Computed values

| formula | symmetry | theory | net spin moment [μB/atom] |
|---|---|---|---|
| AgF2 | I4/mcm | DFT-HSE06 | 0.00 |
| NaTlGa2S4 | P4/mcc | r2SCAN+rVV10 | 0.00 |